DFT results

## La₂CuGa₃Al₄ in P4̄m2
r²SCAN results
hyperbolic window width: 0.00 eV
average interband ε₂ between 800 and 2500 nm: 46

## SrCdOS in P63mc
r²SCAN results
ab-plane effective electron mass: 0.26 m0
electron mass parallel to the c-axis: 0.33 m0